Computed values

crystal	space group	system	theory	remark	result
CaHf(BO3)2	R-3	gap: HSE06, wavelength: 589, thickness: 500	r²SCAN	-	computed Kane energy of the transition across the least direct gap 0.24 eV
Mo<sub>2</sub>TeSe<sub>3</sub>	P3m1, No. 156	-	r²SCAN	-	computed Kane energy of the transition across the least direct gap 0.13 eV
DyAsTe	Pnma, No. 62	-	r²SCAN	4f levels left out	computed Kane energy of the transition across the least direct gap 1.37 eV
Ra<sub>2</sub>Cu<sub>3</sub>O<sub>5</sub>	Cmmm, No. 65	-	r2SCAN+U	-	computed Kane energy of the transition across the least direct gap 0.23 eV; computed height of the onset of absorption above the band gap 0.33 eV; birefringence at 589 nm 1.096; refractive index at 589 nm 2.44
BaGeS<sub>3</sub>	P2<sub>1</sub>/c, No. 14	gap: HSE06, wavelength: 589, thickness: 500	r²SCAN	-	computed Kane energy of the transition across the least direct gap 0.04 eV
Cu<sub>2</sub>NiTeO<sub>6</sub>	I2<sub>1</sub>2<sub>1</sub>2<sub>1</sub>, No. 24	-	r2SCAN+U	-	computed Kane energy of the transition across the least direct gap 0.00 eV; computed height of the onset of absorption above the band gap 0.05 eV; birefringence at 589 nm 0.153; refractive index at 589 nm 2.45
Al<sub>2</sub>SnO<sub>4</sub>	Ama2, No. 40	gap: HSE06, wavelength: 589, thickness: 500	r²SCAN	-	computed Kane energy of the transition across the least direct gap 2.32 eV
Sb<sub>3</sub>AsTe<sub>6</sub>	P2<sub>1</sub>/m, No. 11	-	r2SCAN+rVV10	-	computed Kane energy of the transition across the least direct gap 0.52 eV
PaTaO5	Pbcm	-	r²SCAN	-	computed Kane energy of the transition across the least direct gap 0.01 eV
BaCu<sub>2</sub>O<sub>2</sub>	I4<sub>1</sub>/amd, No. 141	-	r2SCAN+rVV10	-	computed Kane energy of the transition across the least direct gap 0.00 eV
spinel Ni<sub>2</sub>GeO<sub>4</sub>	-	-	r2SCAN+U	-	computed Kane energy of the transition across the least direct gap 0.00 eV; computed height of the onset of absorption above the band gap 0.94 eV; birefringence at 589 nm 0.009; refractive index at 589 nm 2.14
stannite Cu2ZnSiTe4	I-42m	-	r2SCAN+rVV10	-	computed Kane energy of the transition across the least direct gap 2.93 eV
Al<sub>2</sub>SiTe	I-42d, No. 122	gap: HSE06, wavelength: 589, thickness: 500	r²SCAN	-	computed Kane energy of the transition across the least direct gap 0.00 eV
Cu2MgGeTe3S	Cm	gap: G0W0, wavelength: 589, thickness: 30	r²SCAN	-	computed Kane energy of the transition across the least direct gap 0.85 eV
Sc<sub>2</sub>S<sub>3</sub>	Fddd, No. 70	gap: G0W0, wavelength: 589, thickness: 500	r²SCAN	-	computed Kane energy of the transition across the least direct gap 0.00 eV
Cu<sub>2</sub>HgGeSeS<sub>3</sub>	Cm, No. 8	-	r²SCAN	-	computed Kane energy of the transition across the least direct gap 2.55 eV
Y<sub>2</sub>Hf<sub>2</sub>O<sub>5</sub>S<sub>2</sub>	I4/mmm, No. 139	-	r²SCAN	-	computed Kane energy of the transition across the least direct gap 0.00 eV
Ta<sub>3</sub>O<sub>7</sub>F	Cmm2, No. 35	gap: HSE06, wavelength: 450, thickness: 500	r²SCAN	-	computed Kane energy of the transition across the least direct gap 0.01 eV
chalcopyrite CuAlS2	I-42d	-	r²SCAN	-	computed Kane energy of the transition across the least direct gap 1.27 eV
Sr<sub>2</sub>SbCl	R-3m, No. 166	-	r²SCAN	-	computed Kane energy of the transition across the least direct gap 1.49 eV
GeNb<sub>2</sub>O<sub>6</sub>	C2/c, No. 15	-	r²SCAN	-	computed Kane energy of the transition across the least direct gap 0.51 eV
jacobsite (MnFe<sub>2</sub>O<sub>4</sub>)	-	gap: HSE06, wavelength: 589, thickness: 30	r2SCAN+U	-	computed Kane energy of the transition across the least direct gap 0.03 eV
γ-In2Se3	P61	-	r2SCAN+rVV10	-	computed Kane energy of the transition across the least direct gap 1.75 eV
ScAl<sub>2</sub>CON	R-3m, No. 166	-	r²SCAN	-	computed Kane energy of the transition across the least direct gap 0.00 eV